crystal & space group & case & theory & nearest-neighbor I-As distance (charge state +1) [Å] & displacement of I from the lattice site in charge state +1 [Å] & nearest-neighbor I-As distance (charge state -1) [Å] & displacement of I from the lattice site in charge state -1 [Å] \\
\hline
α-arsenic tritelluride & #12 & I atom occupying a Te lattice site, on the 4i site with 3 As neighbours at a mean 2.82 Å & DD-RSH-CAM & 2.69 & 0.08 & 3.05 & 0.08 \\